Sc6Bi2SbS3 [C2/m] by MS1 => average volume per atom 21.9 A^3/atom